Task: estimate the PET-OMat-S (machine-learned potential) result for a neutral vacancy on the Ta sublattice (next to 3 S and 4 Se) in PdTa2S3Se3 (No. 8) (27-atom supercell, elemental reference states) (remark: doubtful: it includes the strain energy of another functional's geometry).
Answer: formation energy 5.5 eV

Task: estimate the r²SCAN result for the (10-10) Cd3Se2Te surface (No. 186) (3.8 Å thick film).
Answer: ionization potential 5.6 eV

Task: estimate the r2SCAN+D4 result for the (110) rock-salt RbBr surface (No. 225) (14.9 Å thick film).
Answer: electron affinity 1.3 eV

Task: estimate the GGA-PBE result for PtNiGeSi (No. 11).
Answer: lattice constant a 5.379 Å, lattice constant b 3.576 Å, lattice constant c 6.090 Å, density 10.05 g/cm³, mean distance to the nearest neighbour 2.386 Å and β of the conventional cell 90.05 °